DFT results

Within PET-OMat-S (machine-learned potential), SnAg<sub>4</sub>Eu [F-43m] is found to have a bulk modulus of 62 GPa. FeCu2Ga3 [P4/mmm] was studied in PET-OMat-S (machine-learned potential), where its bulk modulus equals 119 GPa. ordered Y<sub>3</sub>RhAl<sub>2.5</sub>Ga<sub>0.5</sub>Ge<sub>2</sub> [Amm2] was studied in SevenNet-l3i5 (machine-learned potential), where its bulk modulus equals 95 GPa. Al<sub>2</sub>Ga<sub>3</sub>N<sub>3</sub>P<sub>2</sub> [Cm] was studied in PET-OMat-S (machine-learned potential), where its bulk modulus equals 118 GPa. Within r²SCAN, Ru2PtNiN [P4/mmm] (at 10 GPa) is found to have a bulk modulus of 331 GPa. Al<sub>3</sub>S<sub>4</sub> [Cmmm] was studied in PBEsol, where its bulk modulus equals 77 GPa. BAl<sub>2</sub>Sb<sub>2</sub>As [P3m1] was studied in r²SCAN, where its bulk modulus equals 63 GPa. Within EAM (force field), AlPt<sub>4</sub> [I4/m] is found to have a bulk modulus of 253 GPa. Co<sub>6</sub>TaTi [Fm-3m] was studied in vdW-DF2, where its bulk modulus equals 198 GPa. Within PBEsol, Ru<sub>3</sub>Ir<sub>3</sub>W<sub>2</sub> [P-3m1] (constrained to the Nb<sub>2</sub>Ir<sub>3</sub>Ru<sub>3</sub> lattice) is found to have a bulk modulus of 321 GPa. Zn<sub>2</sub>Sr<sub>3</sub>P<sub>4</sub> [C2/m] was studied in PET-MAD-S 1.6 (machine-learned potential), where its bulk modulus equals 55 GPa. Within EAM (force field), Al<sub>3</sub>Co<sub>2</sub>Fe [I4/mmm] is found to have a bulk modulus of 128 GPa. Within MACE-MPA-0 (machine-learned potential), Ni8Si [I4/mmm] is found to have a bulk modulus of 208 GPa. Ru<sub>2</sub>SrO<sub>6</sub> [P-31m] was studied in PBEsol, where its bulk modulus equals 101 GPa. PuIn3 [Pm-3m] was studied in HSE06 (remark: not the ground state; doubtful), where its bulk modulus equals 47 GPa. Within MACE-MPA-0 (machine-learned potential), Al<sub>4</sub>B<sub>3</sub>P<sub>3</sub>As<sub>4</sub> [R3m] is found to have a bulk modulus of 80 GPa.